Calculated properties

With RPBE on r2SCAN geometries, we obtain for substitutional palladium on an tantalum site in a-Ta39Al14N47 (averaged over the different sites) (remark: not checked against measurements; a learned potential made the glass; some hops don't start from their lowest state; sites were chosen for an easy hop of the host's atom) an Em into a neighbouring V_Ta of 0.61 eV.

Calculations on substitutional boron on an tantalum site in a-Ta50C25N25 (averaged over the different sites) with RPBE on r2SCAN geometries (remark: not checked against measurements; a learned potential made the glass; sites were chosen for an easy hop of the host's atom) yield an Em into a neighbouring V_Ta of 1.00 eV.

With RPBE on r2SCAN geometries, we obtain for substitutional zirconium on an tantalum site in a-Ta4N (averaged over the different sites) (remark: not checked against measurements; a learned potential made the glass; only 1 site gave a value; sites were chosen for an easy hop of the host's atom) an Em into a neighbouring V_Ta of 0.77 eV and an excess activation energy of vacancy-mediated hopping over Ta's own (hop barrier difference less vacancy binding) of -0.98 eV.

With RPBE on r2SCAN geometries, we obtain for substitutional indium on an tantalum site in a-TaB2 (averaged over the different sites) (remark: not checked against measurements; a learned potential made the glass; some hops end in hardly any well; only 2 sites gave a value; sites were chosen for an easy hop of the host's atom) an Em into a neighbouring V_Ta of 0.66 eV and an excess activation energy of vacancy-mediated hopping over Ta's own (hop barrier difference less vacancy binding) of -1.85 eV.

With r²SCAN, we obtain for substitutional germanium on an tantalum site in a-Ta50N32O18 (averaged over the different sites) (remark: not checked against measurements; a learned potential made the glass; some hops end in hardly any well; sites were chosen for an easy hop of the host's atom) an Em into a neighbouring V_Ta of 2.04 eV.